According to optB88-vdW, cubic IrCa₆Sr₂(111) surface [#225] (slab thickness = 19.5 Å) (remark: doubtful: it includes the strain energy of another functional's geometry) has a γ_surf of 0.52 J/m^2. At the HSE06 level, tetragonal Pt₂CoHf(100) surface [#139] (slab thickness = 3.9 Å) shows a D(E) averaged from about 0.2 eV below to about 0.2 eV above E_F of 0.369 states/eV per atom, a spin polarization P close to the Fermi level of 11.67 % and a largest atomic spin magnetic moment of 2.310 μB. At the PBEsol level, monoclinic ordered Cd₀.₈Hg₀.₂S₀.₈Se₀.₂ [#8] shows a lowest zone-centre optic mode frequency (negative when imaginary) of 27.26 1/cm. According to mBEEF, tetragonal ordered CaY₂Al₀.₅Ga₀.₅O [#139] has a V/N of 21.4 Å³ per atom. At the r²SCAN+D3(BJ) level, a neutral hydrogen interstitial in trigonal ordered Hf₀.₈Zr₀.₂S₀.₂Se₁.₈ [#156] (45-atom simulation cell) (remark: doubtful) shows a total magnetic moment per cell of 0.469 μB and a largest atomic spin magnetic moment of 0.060 μB. At the SevenNet-0 (machine-learned potential) level, tetragonal In₂Ba₃O₄S₂ [#139] shows a lowest zone-centre optic mode frequency (negative when imaginary) of 38.27 1/cm. According to HISS, monoclinic ordered In₀.₅Ga₀.₅P(010) surface [#8] (slab thickness = 10.0 Å) has an electron affinity χ of 4.03 eV. At the HISS level, substitutional lead in Rh (on 1 of 27 sublattice sites) (remark: doubtful: the cell isn't fully relaxed) shows a D(E) averaged from about 0.4 eV below to about 0.4 eV above E_F of 0.838 states/eV per atom. According to r2SCAN, an oxygen-for-bromine substitution in rock-salt RbBr [#225] (on 1 of 16 sublattice sites) has a total magnetic moment per cell of 0.999 μB and a largest atomic spin magnetic moment of 0.789 μB. According to PBEsol, orthorhombic Al₃PAs₂ [#44] has a harmonic average of the effective mass of holes over crystal directions of 0.270 m_e, a modulus of rigidity (Hill average) of 41.28 GPa, a polycrystalline Young's modulus (Hill) of 105.1 GPa, a Voigt-Reuss-Hill Poisson ratio ν_VRH of 0.273 and an empirically estimated Vickers hardness of 6.234 GPa. At the PBEsol level, the (010) surface of Ag3Cd2BiO6 [C2/m] (15.2 Å film) shows a D(E) averaged from about 0.2 eV below to about 0.2 eV above E_F of 0.224 states/eV per atom. According to r2SCAN, a (010) film of La6Ag5Al (about 8 Å thick ({110} on the underlying cubic axes), with Zn for the outermost Ag) has a calculated band-gap energy of 0.00 eV. According to PBEsol, tetragonal NiCo₂Mn [#123] has a V/N of 10.3 Å³ per atom. At the r2SCAN level, monoclinic Nb₆Ti₂Zr(001) surface [#12] (slab thickness = 14.0 Å) shows an avg. NN distance r_NN of 2.772 Å, an extent of the slab's atomic coordinates along the surface normal of 11.75 Å and a minimum interatomic distance of 2.736 Å. At the PBEsol level, a neutral germanium vacancy defect (3-fold site) in orthorhombic Pt₄La₃Ge₄ [#71] (33-atom simulation cell) shows a D(E) averaged from about 0.4 eV below to about 0.4 eV above E_F of 0.680 states/eV per atom. At the HSE06 level, orthorhombic RhLaGe₂ [#63] (remark: doubtful: it includes the strain energy of another functional's geometry) shows a formation energy per atom of -1.02 eV per atom. According to MACE-MPA-0 (machine-learned potential), a neutral nitrogen interstitial in monoclinic LaBa₃O₄ [#12] (32-atom simulation cell, with respect to the elemental phases) has a formation energy E_f of -0.49 eV. At the HSE06 level, Sc5Si2Te [Fmmm] shows a D(E) averaged from about 0.4 eV below to about 0.4 eV above E_F of 0.897 states/eV per atom. According to r2SCAN, a potassium-for-strontium substitution in tetragonal PdSrF₄ [#140] (on 1 of 4 sublattice sites) has a cell length a of 5.830 Å, a c lattice constant of 10.81 Å, an average distance from the dopant site to its 8 nearest neighbors of 2.655 Å and a change in average atomic volume of 1.364 %. At the r2SCAN level, hexagonal Au₂Nb(112̄0) surface [#191] (slab thickness = 11.6 Å) shows a D(E) averaged from about 0.2 eV below to about 0.2 eV above E_F of 0.870 states/eV per atom. According to optB88-vdW, a gold-for-rhodium substitution in hexagonal Rh₃Ti [#194] (on 1 of 18 sublattice sites) has a D(E) averaged from about 0.4 eV below to about 0.4 eV above E_F of 0.863 states/eV per atom. According to r2SCAN, a slab model of the (100) surface of NiBaO₂ (thickness ~14 Å, S replacing the outermost O atoms) has a total magnetic moment per atom of 0.03 μB per atom. According to PBEsol, a neutral gallium vacancy defect in tetragonal Ga₂AgSc₂ [#127] (30-atom simulation cell, with respect to the elemental phases) has a formation energy E_f of 1.93 eV. At the HSE06 level, orthorhombic HfInAgS₃(110) surface [#63] (slab thickness = 10.5 Å) shows an ionization potential of 5.61 eV.